Simulation summary

Ba3Ag8 in Immm, orthorhombic was studied in HISS, where its N(E) within ~0.4 eV of EF equals 0.331 states/eV per atom.